{"compound": "ordered Mg0.5Zn0.5F2", "space_group": "Cmmm", "system": "neutral Mg vacancy (V_{Mg}), biaxial ε∥ = -2% on (001) ≡ {001}_tet, 24 atoms/cell", "method": "PBE+D3", "remark": "doubtful", "net spin moment of the cell [μB]": 2}
{"compound": "β-Si3N4", "space_group": "P6_3/m", "system": "neutral N vacancy (V_{N}) (site 1 of 2), supercell of 28 atoms", "method": "GGA-PBEsol", "net spin moment of the cell [μB]": 1, "largest spin moment on one atom [μB]": 0.106}
{"compound": "RbKBrI", "space_group": "R3m", "system": "Se substituting for Br, 1 in 7", "method": "vdW-DF-C09", "net spin moment of the cell [μB]": 1, "largest spin moment on one atom [μB]": 0.826}
{"compound": "MgS", "space_group": "P6_3mc", "system": "Cu on the Mg site (Cu_{Mg}) (site 1 of 2), 1 of 16 replaced", "method": "r²SCAN", "net spin moment of the cell [μB]": 1, "largest spin moment on one atom [μB]": 0.456}
{"compound": "HfSnSi2O8", "space_group": "I-4m2", "system": "Sb on the Sn site (Sb_{Sn}), 1 of 4 replaced", "method": "GGA-PBE", "net spin moment of the cell [μB]": 0.926, "largest spin moment on one atom [μB]": 0.181}
{"compound": "ZrSnS2Se2", "space_group": "P3m1", "system": "Bi substituting for Sn, 1 in 4", "method": "LDA", "remark": "doubtful", "net spin moment of the cell [μB]": 0.004, "largest spin moment on one atom [μB]": 0.000}
{"compound": "Hf3ZrO8", "space_group": "Amm2", "system": "neutral Hf vacancy (site 1 of 2), 24-atom cell", "method": "GGA-PBEsol", "net spin moment of the cell [μB]": 4}
{"compound": "GeSi3", "space_group": "P3m1", "system": "neutral H interstitial, 48-atom cell", "method": "LDA", "remark": "doubtful", "net spin moment of the cell [μB]": 0.002, "largest spin moment on one atom [μB]": 0.000}
{"compound": "Mo2S2SeTe", "space_group": "P3m1", "system": "neutral Mo vacancy (next to 3 S and 3 Te), 24-atom cell", "method": "HSE06", "net spin moment of the cell [μB]": 0.000, "largest spin moment on one atom [μB]": 0.000}
{"compound": "rutile TiO2", "space_group": "P4_2/mnm", "system": "Cl on the O site (Cl_{O}), 1 of 16 replaced", "method": "PBE0", "remark": "doubtful", "net spin moment of the cell [μB]": 0.250, "largest spin moment on one atom [μB]": 0.073}
{"compound": "defect chalcopyrite ZnGa2S4", "space_group": "I-4", "system": "Cl on the S site (Cl_{S}), 1 of 20 replaced", "method": "r²SCAN", "net spin moment of the cell [μB]": 1, "largest spin moment on one atom [μB]": 0.215}
{"compound": "In4PN3", "space_group": "P-43m", "system": "neutral N vacancy, 32-atom cell", "method": "GGA-PBEsol", "remark": "doubtful: the moment doesn't fit the electron count, so bands are partly filled on this k-mesh", "net spin moment of the cell [μB]": 0.852, "largest spin moment on one atom [μB]": 0.075}